Calculated properties

With HSE06 at r2SCAN's lattice, we obtain for Si on Hf's site next to W on Hf's site in monoclinic HfO2 [P21/c] (charge +1, C1 symmetry, local vibrational mode: the highest of 2, mainly a stretch of O-Si) (remark: its lab check passed, but had no case like this) a mode frequency (harmonic) of 948 cm^-1.

With HSE06 on r2SCAN+rVV10 geometries, we obtain for rock salt ZnO with Mn on 33.3% of the cation sites (stress-free, one quasi-random Zn32Mn16O48 cell) (remark: not checked against measurements; an electronic state is unsure) an E_VBM − E_VBM(wurtzite), aligned at the anions of 0.56 eV and a conduction-band offset relative to the wurtzite phase, aligned at the anions of 0.43 eV.

With r²SCAN, we obtain for Cr at the Σ13 (510)[001] STGB in bcc Mo (area per solute atom of 0.76 nm²) (remark: not checked against measurements) a FS segregation energy with the solute in its most stable site on either fracture surface, substitutional site in bulk Mo as zero (negative = bound) of -1.08 eV.

Calculations on a near-interface V_O–N defect in the HfO₂/GaN(0001) stack (a-HfO₂/GaN(0001) Ga-face, interface 1, 0.8 Å into the a-HfO₂) with HSE06 (remark: one site in one model; includes a wider rearrangement of the stack; this method missed its lab check) yield a +3/+2 trap level above the GaN valence band edge of 0.67 eV, a +2/+1 trap level above the GaN valence band edge of 0.92 eV and a +1/-1 trap level above the GaN valence band edge of 1.22 eV.

Calculations on a shorted capacitor of polar (Pca21) ZrO2 (111) between Ru(0001) electrodes (6 cation planes thick, hcp Ru strained to fit the film, abrupt single-domain model, polarization counted from cubic fluorite, with 1/2 O removed for each outermost cation at its top interface, polarized away from the top interface) with r2SCAN+rVV10 (remark: not checked against measurements) yield a zero-field OOP polarization of the mid-film geometry (ref. cubic fluorite) of 37.4 μC cm⁻², an electric displacement at the centre of the film of 38.7 μC cm⁻², an out-of-plane lattice strain in the center of the film relative to bulk under the same in-plane strain of -0.1 % and a bulk value of the average out-of-plane cation–anion polar shift of 0.17 angstrom.

With harmonic transition-state theory on rev-vdW-DF2, we obtain for the reaction Ru(dmbd)(CO)₃* → Ru(CH₃C(CH)C(CH₂)CH₃)(CO)₃* + H* on Ru(0001) precovered with 3.8 CO per nm² (1.59 nm² cell, dmbd: 2,3-dimethylbutadiene) (remark: this method missed its lab check on clean surfaces' barriers; a ligand is bound by another atom than usual; an adsorbed state may be short-lived; may be too fast, as any rise to the separated fragments isn't counted) a log10 of the forward rate coefficient in s⁻¹ at 200 °C of 10.7, a log10 of the forward rate coefficient in s⁻¹ at 300 °C of 11.1 and a log10 of the forward rate coefficient in s⁻¹ at 400 °C of 11.5.

With r²SCAN, we obtain for O-doped AlAs (F-43m, 6.8×10²⁰ cm⁻³, 3.12% of As sites substituted) (periodic dopant array, charge state q = 0, cell fixed to the undoped r2SCAN lattice, local symmetry 3m, no SOC) (remark: not checked against measurements) a calculated VBM-referenced mean energy of the in-gap impurity band (IB) for minority spin of 1.81 eV, a calculated lower edge of the minority-spin impurity band in the gap relative to the VBM of 1.36 eV, a calculated top of the minority-spin in-gap impurity band relative to the VBM of 1.93 eV, a fractional occupancy of the in-gap impurity band in the minority-spin channel of 0.0 %, a weight of the minority-spin in-gap impurity states on the O site of 11 % and a combined contribution of the sites adjacent to the O dopant to the spin-minority defect band in the gap of 30 %.

With r2SCAN on HSE06 geometries, we obtain for the Pt_Si–Ga_Si complex in diamond cubic Si [No. 227] (charge 0, spin 1/2, about Cs symmetry, nucleus: Si with 1 Pt at 2.33 Å and 3 Si at 2.35 to 2.39 Å, 2.33 Å from the atom with the most spin, mean of 2 alike) (remark: the isotropic part lacks core polarization) an isotropic ²⁹Si hyperfine parameter A_iso of -19.3 MHz and an axial component b of the ²⁹Si hyperfine tensor (A∥ = a + 2b) of -6.06 MHz.

Calculations on the reaction Ti(NMe2)4 → Ti(NMe2)3* + NMe2* (dissociative adsorption) on clean Au(111) (lateral cell area of 1.16 nm²) with r2SCAN+rVV10 (remark: not checked against measurements) yield a reactant adsorption energy (negative if bound) of -1.53 eV, an energy of reaction, from isolated reactants to product of -0.90 eV and an energy of reaction from isolated reactants to product, at the best site identified of -1.08 eV.

With DD-PBE0 on HSE06 geometries, we obtain for the Hᵢ–Ta_Zr complex in m-O₂Zr (charge +1, spin 1/2, about C1 symmetry, nucleus: Zr with 7 O at 2.05 to 2.25 Å, 3.4 Å from the atom with the most spin) (remark: this charge is never the stable one) a net unpaired spin inside the atomic Voronoi polyhedron of 0.017 electrons.

Calculations on GaSb (F-43m) with Ge on 1.56% of the Sb sites (2.7×10²⁰ cm⁻³) (periodic array of neutral dopants, at the undoped r2SCAN+rVV10 lattice, no spin-orbit coupling) with TASK on r2SCAN geometries (remark: not checked against measurements) yield a conduction band energy at the L point with respect to the CBM in the pristine host of 0.217 eV, a dopant-induced change in the L-valley offset from the conduction band edge of 0.008 eV, a Δ-valley energy at 0.81 Γ–X relative to the CBM (undoped) of 0.670 eV and a change with doping in the height above the conduction band edge of the valley lying 0.81 of the way from Γ to X of 0.013 eV.

With LAK on r2SCAN geometries, we obtain for 2H-CdSe (P6₃mc) with I substituting for 1.39% of the Se, 2.4×10²⁰ cm⁻³ (neutral dopants in a periodic supercell, lattice constants fixed at the undoped r2SCAN+rVV10 values, without SOC) (remark: the same calculation in HSE06 missed its lab check) a calculated energy gap change due to doping, between the band edges of host character of 0.007 eV.

With CCSD(T)//ωB97X-D3(BJ), we obtain for the gas-phase dissociative ionization e⁻ + Sn(vinyl)3 → Sn(vinyl)2 + C2H3⁺ + 2 e⁻ (remark: not checked against measurements) a thermochemical threshold at 0 K of 10.49 eV.

With PBEsol, we obtain for the band of the symmetric Si-C stretch of CH3 bonded to Si (the higher in wavenumber of 2 such; one mode per cell) at the reacting site after the step N-H* + SiMe3(NMe2) → N-SiMe3* + HNMe2 on AlN(101̄0) passivated with one NH₂ group on every outermost Al and one H atom on every outermost N (A_cell = 0.9 nm²) (remark: the product may have lower forms; less sure, as it couples to atoms that were held) a harmonic normal-mode frequency of 627 cm^-1.

Calculations on a Ga atom (bonded to 5 O; to 4 O without the defect; 3.80 Å from the defect) at interstitial H (charge -1; as H on metal; nearest metals Zn at 1.6 Å, Zn at 1.7 Å, Zn at 2.9 Å, Zn at 3.1 Å and Zn at 3.2 Å) in amorphous 1:3:6 indium-gallium-zinc oxide with HSE06 on r2SCAN geometries (remark: such values missed their lab check; a learned potential made the glass; usually not the lowest form at this charge; includes a lasting rearrangement of the glass) yield a gallium-71 quadrupolar coupling C_Q of 16.0 MHz.

Calculations on the surface reaction AlH(CH₃)₂F_ads → AlH(CH₃)F_ads + CH₃_ads at the Al/Ru-terminated (110) surface of RuAl with r2SCAN+rVV10//rev-vdW-DF2 (remark: this method puts whole depositions too far uphill; the slab's lower magnetic state isn't used) yield a Δ_rE for separately adsorbed species of -0.93 eV.

With optB88-vdW//rev-vdW-DF2, we obtain for N adatom on Ir(111) precovered with 2.9 PF₃ per nm² (lateral cell area: 1.03 nm²) (remark: the same calculation in rev-vdW-DF2 missed its lab check on clean surfaces) an energy of formation from NH₃(g) and H₂(g) of 0.55 eV and a coverage-induced change in adsorption energy from the clean surface (positive if weaker) of 0.04 eV.

With PBEsol ΔSCF on r2SCAN+rVV10 geometries, we obtain for a surface Si atom (bonded to 3 C, and to N of the adsorbate; 0.1 Å below the adsorbate-free surface's top heavy atom) beside reacted SiMe3(NMe2) (split into C4H12NSi (on C and Si) and CH3 (on Si)) on unterminated 4H-SiC(112̄0) surface (adsorption density 0.93 nm⁻²) (remark: its lab check passed, but had no case like this; other products may be lower) a Si 2p3/2 core ionization energy (relative to the vacuum level of the surface with no adsorbate, calibrated using one experimental peak) of 105.66 eV and a ΔE_B(Si 2p3/2) relative to the substrate line of 0.09 eV.

Calculations on the homogeneous gas-phase protolytic reaction between GaF₃ and CH₃OH producing Ga(CH₃O)F₂ and HF with collision-limit rate theory on ωB97M-V//ωB97X-D3(BJ) (remark: this method missed its lab check on rates; no saddle was found, and the real rate may be far lower; the pair may be trapped as a complex) yield a decadic logarithm of an upper limit on the probability that a collision results in reaction at 100 °C in the high-pressure limit of -2.8, a decadic logarithm of an upper limit on the probability that a collision results in reaction at 200 °C in the high-pressure limit of -2.3, a decadic logarithm of an upper limit on the probability that a collision results in reaction at 300 °C in the high-pressure limit of -2.0 and a decadic logarithm of an upper limit on the probability that a collision results in reaction at 400 °C in the high-pressure limit of -1.7.

With collision-limit rate theory on r2SCAN-D4//ωB97X-D3(BJ), we obtain for the metathesis reaction ScHBr₂ + AlH₃ → ScH₂Br + AlH₂Br in the gas phase (remark: not checked against measurements; no saddle was found, and the real rate may be far lower; the pair may be trapped as a complex) a log10 of an upper limit on the rate constant (cm³ molecule⁻¹ s⁻¹) at 100 °C in the high-pressure limit of -18.7, a log10 of an upper limit on the rate constant (cm³ molecule⁻¹ s⁻¹) at 200 °C in the high-pressure limit of -16.5, a log10 of an upper limit on the rate constant (cm³ molecule⁻¹ s⁻¹) at 300 °C in the high-pressure limit of -15.0 and a log10 of an upper limit on the rate constant (cm³ molecule⁻¹ s⁻¹) at 400 °C in the high-pressure limit of -14.0.

With RPBE on r2SCAN geometries, we obtain for dissolved Be in TaSi2 [P6222] (rich limits set by the pure elements or spontaneous vacancies, ignoring other compounds) (remark: not checked against measurements) an equilibrium activation energy for diffusion by the interstitial mechanism, relative to its most stable site (Ta-rich limit) of 3.65 eV and an equilibrium activation energy for diffusion by the interstitial mechanism, relative to its most stable site (Si-rich limit) of 2.98 eV.

With ωB97M-V/SMD//B3LYP-D4, we obtain for the aqueous cleavage of the Si-Si bond of SiH2-Si on an edge of a ten-atom cage cut from silicon and capped with H, as on a (100) face (a cluster model of silicon) by F⁻ with NH4⁺ (3 further explicit waters, etchant at 1 mol/L, its parts already together, associative path) (remark: this method missed its lab check; the change with temperature is unreliable) a maximum Gibbs energy rise from the reactants or any minimum to a later transition state at 80 °C of 106.9 kJ mol⁻¹ and a lg(k/s⁻¹) per bond from Eyring theory at 80 °C and c(preassociated etchant) = 1 mol/L of -2.9.

With B2GP-PLYP-D3(BJ)//ωB97X-D3(BJ), we obtain for the gas-phase dissociative electron attachment e⁻ + La(NH2)(OiPr)2 → La(NH2)(OiPr)⁻ + OiPr (remark: not checked against measurements) a thermochemical threshold at 0 K of 4.15 eV.

With HISS, we obtain for an O-vacancy defect near the SiO₂–4H-SiC(11̄00) interface (interface 1, depth 0.4 Å into a-SiO₂, 2 silicon neighbors) (remark: one site in one model; one charge is only metastable; its rebonding leaves an atom further out short of a bond; involves a charge that breaks a bond of the interface's own; the same calculation in HSE06 missed its lab check) an E(-1/-2) − E_V in terms of the 4H-SiC valence band edge of 3.76 eV.